DFT results

Within GGA-PBEsol, Hg substituting for Al (Hg$_\text{Al}$) in AgAlSe$_4$Sn in Imma (on 1 of 4 sublattice sites) is found to have a substitutional energy of 2.42 eV. Within mBEEF, Bi substituting for Sn in Hf2ZrSnSe8 in P3m1 (1 in 4) (remark: doubtful: it includes the strain energy of another functional's geometry) is found to have a substitutional energy of 1.09 eV. Rh substituting for Ir (Rh$_\text{Ir}$) (site 2 of 3) in Ir$_5$V$_3$ in Amm2 (on 1 of 20 sublattice sites) was studied in HSE (remark: doubtful: it includes the strain energy of another functional's geometry), where its substitutional energy equals 0.14 eV. Na substituting for Al (Na$_\text{Al}$) in chalcopyrite silver aluminum sulfide in I$\bar{4}$2d (on 1 of 8 sublattice sites) was studied in PET-OMat-S+D3(BJ) (machine-learned potential), where its substitutional energy equals 2.86 eV.